DFT results

We ran DFT-PBEsol on hexagonal BaAg$_4$Al$_6$ [P$\bar{6}$m2] and found that its resistivity of a square wire of width 8 nm at 300 K is 23.0 μΩ cm.
We ran DFT-PBEsol on tetragonal Sr$_2$ZnAl$_7$ [P4mm] and found that its resistivity of a square wire of width 8 nm at 300 K is 31.6 μΩ cm.
We ran DFT-PBEsol on cubic Sc$_4$Ir$_7$Ge$_6$ [Im$\bar{3}$m] and found that its resistivity of a square wire of width 8 nm at 300 K is 73.9 μΩ cm.
When hexagonal Zr$_5$CSb$_3$ [P6$_3$/mcm] is calculated with DFT-PBEsol, the resistivity of a square wire of width 8 nm at 300 K is 85.2 μΩ cm.